Calculated properties

1. platinum vanadium telluride PtV<sub>2</sub>Te<sub>6</sub>, two-dimensional crystal: GGA-PBEsol work function 4.9 eV
2. monoclinic Sb<sub>6</sub>Se<sub>2</sub>Te<sub>7</sub> [Cm, no. 8], two-dimensional crystal, 2-layer-thick film: r2SCAN+D3(BJ) cleavage energy 0.3 J m-2
3. monoclinic scandium indium gallium nitride Sc<sub>2</sub>In<sub>3</sub>Ga<sub>3</sub>N<sub>8</sub> [Cm, no. 8], v<sub>N</sub><sup>×</sup> (site 8 of 8), supercell size: 32 atoms: r²SCAN calculated largest spacing between adjacent energy levels near the Fermi level 1.327 eV, calculated energy gap between occupied and unoccupied states 0.000 eV
4. trigonal PtS<sub>3</sub>TeZr [P3m1, no. 156], S<sub>Te</sub><sup>×</sup>, supercell size: 24 atoms: GW (G0W0 from r2SCAN) calculated largest spacing between adjacent energy levels near the Fermi level 0.883 eV, calculated energy gap between occupied and unoccupied states 0.883 eV
5. tetragonal intermetallic Mg<sub>2</sub>NbRh<sub>4</sub>In [P4/mmm, no. 123], v<sub>Rh</sub><sup>×</sup>, supercell size: 32 atoms, reference: pure elements: r2SCAN+SOC (remark: doubtful: it includes the strain energy of another functional's geometry) formation energy E<sub>f</sub> 2.0 eV
6. orthorhombic calcium carbide Ca<sub>2</sub>C<sub>3</sub> [Pnnm, no. 58]: PET-MAD-S 1.6 (machine-learned potential) average volume per atom 17 Å^3/atom
7. Hf2Se, (0001) film, about 12 Å thick, with Zr for the outermost Hf: r2SCAN+SOC mean density of states in a window of roughly ±0.2 eV centred on E<sub>F</sub> 1.188 states/eV per atom
8. rhombohedral C<sub>2</sub>FSc<sub>4</sub>(11-20) slab [R-3m, no. 166], 6.6 Å slab: HISS (remark: doubtful: it includes the strain energy of another functional's geometry) surface energy σ 1.8 J m-2